## Na2H2Cl3F in Pm
DFT-PBEsol results
V/N: 19 Å3/atom

## Ba2CdSe2F2 in P-4m2
PET-MAD-S 1.6 (machine-learned potential) results
remark: without LO-TO splitting
highest-frequency Γ mode without LO–TO splitting: 285 cm-1

## B3N2P in I-4m2, pressurized to 10 GPa
DFT-PBEsol results
lowest ω_opt(Γ) (< 0 if imaginary): 348.7 cm-1
lattice thermal conductivity at 300 K, averaged over x, y and z: 264.8 W/mK
κL perpendicular to c at 300 K: 296.6 W/mK
Tr(κL)/3 at 300 K with zero isotopic mass variance: 295.0 W/mK

## Ga3AlN4 in P-43m, (001) biaxial strain, ε = +2.4%
DFT-PBEsol results
lowest ω_opt(Γ) (< 0 if imaginary): 187.3 cm-1
lattice thermal conductivity at 300 K, averaged over x, y and z: 99.78 W/mK
κL perpendicular to c at 300 K: 101.2 W/mK
c-axis lattice thermal conductivity at 300 K: 97.00 W/mK
Tr(κL)/3 at 300 K with zero isotopic mass variance: 108.0 W/mK

## CuInSn in P6_3mc, in the unit cell of AuInSn
LDA (VWN) results
computed energy band gap: 0.0 eV

## YPd2Al3 in P6/mmm
HISS results
V/N: 17 Å3/atom

## Au2In2BiSb in R3m
DFT-r2SCAN results
V/N: 26 Å3/atom

## Zr3RhPd2Al3 in P-62m
SevenNet-0 (machine-learned potential) results
remark: doubtful: it relaxed to a cell whose proportions differ from the given one's by over 8%
single-crystal elastic constant C44: 36.55 GPa
Hill-averaged Poisson ratio: 0.416
aggregate compressional wave velocity VP: 4.837 km/s
polycrystalline shear wave velocity: 1.830 km/s
Debye temperature from elastic constants: 237.5 K